First-principles data

According to DFT-PBEsol, Hg<sub>2</sub>MgTe<sub>3</sub> (Imm2, No. 44) (remark: doubtful: the gap is so narrow that the bands may be inverted) has a directionally averaged hole effective mass (harmonic mean) of 0.089 m0.
At the HSEsol level, the (010) surface of BeHg5Te6 (Cm) (20.2 Å film) shows an E<sub>vac</sub> − E<sub>VBM</sub> of 5.35 eV.
At the WC level, Cd substituting for Mg in CaMgLaAg (P4mm) (1 in 8) shows an electronic density of states near the Fermi level (within about 0.4 eV) of 0.863 states/eV per atom.
According to PET-OMAD-S (machine-learned potential), a neutral missing Cu atom in CuScB (Cmcm, No. 63) (30-atom simulation cell, with respect to the elemental phases) has an energy of formation of 1.15 eV.
According to DFT (r2SCAN), MgBaGe (P4/nmm, No. 129) has a bulk modulus B<sub>0</sub> of 35 GPa.
At the r2SCAN+rVV10 level, ReMoS<sub>2</sub>Se<sub>2</sub> (Pm, No. 6) shows an electronic density of states near the Fermi level (within about 0.2 eV) of 0.482 states/eV per atom.
At the HSEsol level, ZnMg<sub>2</sub>O<sub>3</sub> (Cmc2<sub>1</sub>, No. 36) shows a calculated VBM–CBM gap of 4.15 eV.
At the PBE0 level, substitutional Ag on the Sr site in ZrSrO<sub>3</sub> (Pnma, No. 62) (sublattice concentration 1/8) shows a calculated widest DOS gap near the Fermi level E<sub>F</sub> of 3.817 eV, a calculated HOMO-LUMO energy gap ΔE<sub>HL</sub> of 2.170 eV, a total magnetic moment per cell of 1 μB and a highest spin moment of any atom of 0.380 μB.